1. pseudomorphic Al0.25Ga0.75N layer on a GaN(0001) substrate, Ga atom (bonded to 3 N at 1.87 Å; 2.4 Å from the defect's centre; 4.3 Å into the Al0.25Ga0.75N from the interface at the Ga face (0001) of GaN) at an N vacancy (charge +3; 3.5 Å into the Al0.25Ga0.75N from the interface at the Ga face (0001) of GaN) in a stack: HSE06 (remark: one small model of the interface; the alloy is an ordered stand-in) IAO-derived net atomic charge q(Ga) in the ground state 0.89 e
2. all-amorphous Al2O3-on-In3GaZn2O8 stack, Ga atom (bonded to 4 O at 1.89 to 2.01 Å and 1 F at 1.95 Å; bonded to the added F; 1.1 Å into the amorphous In3GaZn2O8 from the interface) at an O vacancy with added 2 F (charge 0; 0.7 Å into the amorphous In3GaZn2O8 from the interface) in a stack: HSE06 (remark: one small model of the interface) IAO-derived net atomic charge q(Ga) in the ground state 1.09 e